Calculated properties

| formula | space group | theory | real part of the dielectric function at 633 nm | imaginary permittivity ε″ at 633 nm |
|---|---|---|---|---|
| tetragonal ScRhAu2 | I-4m2, No. 119 | r²SCAN | 4.4 | 26 |
| Ni2SiP | P21/c | r²SCAN | -0.18 | 14 |
| Sr2Rh3Sn4 | Fmmm | r²SCAN | -0.25 | 22 |
| rhombohedral ZnF3 | R-3c, No. 167 | r²SCAN | -2.5 | 4.2 |
| tetragonal BaMgIrZn2 | P4/mmm, No. 123 | r²SCAN | 6.9 | 6.6 |
| tetragonal Ni3PdAl4 | P4/mmm, No. 123 | r²SCAN | -0.42 | 5.4 |
| CeNiGa | P-62m | r²SCAN | 1.2 | 20 |
| orthorhombic MoNiPt2 | Pmmn, No. 59 | r²SCAN | 8.8 | 48 |
| AgSn3Se6 | R3 | r2SCAN+rVV10 | 12 | 8.5 |
| rhombohedral Sr2Mg3In | R-3m, No. 166 | r²SCAN | -11 | 11 |
| rhombohedral SrLa2Mg9 | R-3m, No. 166 | r²SCAN | -14 | 16 |
| Ta3Fe2 | P4/mmm | r²SCAN | 1.5 | 22 |
| SrMgPd2Ga4 | R-3m | r²SCAN | -3.4 | 13 |
| tetragonal BaAu2Si | I-42d, No. 122 | r²SCAN | -2.9 | 9.2 |
| orthorhombic LiBaTl4 | Cmcm, No. 63 | r²SCAN | -16 | 15 |
| tetragonal Ni7GaAs2Te2 | I4/mmm, No. 139 | r²SCAN | -10 | 18 |